DFT results

| Formula | Symmetry | Case | Method | Remark | Result |
|---|---|---|---|---|---|
| Zr2Sn3S4Se6 | P3m1 | - | r2SCAN+D3(BJ) | - | hole mass (harmonic mean over directions) 0.300 m_e |
| AuBiO<sub>2</sub> | #12 | - | PBEsol | - | volume 18 Å³/atom |
| Ba2Sr2P2O | I4/mmm | - | PBEsol | - | elastic constant C13 24.40 GPa; elastic constant C33 94.62 GPa; elastic constant C44 21.73 GPa; Poisson's ratio (Hill average) 0.249; longitudinal speed of sound in a polycrystal 4.491 km/s; transverse speed of sound in a polycrystal 2.595 km/s |
| Al6N5P | P31m | - | r²SCAN | - | lattice constant a 5.601 Å; lattice constant c 5.164 Å; density 3.112 g/cm³; mean distance to the nearest neighbour 1.929 Å |
| BeZnSi<sub>2</sub>Sb<sub>4</sub> | #82 | - | PBEsol | - | elastic constant C13 42.01 GPa; elastic constant C33 94.59 GPa; elastic constant C44 45.67 GPa; Poisson's ratio (Hill average) 0.246; longitudinal speed of sound in a polycrystal 4.641 km/s; transverse speed of sound in a polycrystal 2.695 km/s |
| RbMg4Sb3 | P4/mmm | - | PBEsol | without LO-TO splitting | highest zone-center phonon 273 cm-1 |
| Cs2NaAlBr5F | I4mm | - | PBEsol | doubtful: the cell and its end members may not have kept one structure | energy of mixing from Cs2NaAlF6 and Cs2NaAlBr6 in the Fm-3m structure 4.712 meV/atom |
| Mg2YAg | F-43m | - | MS2 | - | formation energy -0.2 eV/atom |
| Mg<sub>5</sub>ZnO<sub>6</sub> | #155 | under biaxial strain of -1% in the (0001) plane | M06-SX | - | calculated band gap 4.9 eV |
| SrLa2O2F4 | I4/mmm | - | r²SCAN | - | calculated smallest direct gap 3.470 eV |
| Mg2NiN2 | C2/m | +1.5% biaxial strain in the (001) plane | vdW-DF-cx | - | density of states within about 0.2 eV of the Fermi level 0.209 states/eV per atom |
| InGaAlN<sub>3</sub> | #156 | - | HSE06 | - | calculated smallest direct gap 1.948 eV |
| ScBr<sub>2</sub>I | #12 | - | sX-LDA | - | electron effective mass 0.90 m_e |
| Ba4Mg2PdAuSn4 | Imm2 | - | PET-OMat-S (machine-learned potential) | without LO-TO splitting | highest zone-center phonon 258 cm-1 |
| ScZrP2 | R-3m | - | HSE06 | - | density of states within about 0.2 eV of the Fermi level 0.330 states/eV per atom; mean Fermi velocity 7.262 10⁵ m/s |
| BaMnGe | #129 | - | r²SCAN | doubtful: it relaxed to a cell whose proportions differ from the given one's by over 8% | magnetic moment 1.4 μB/atom |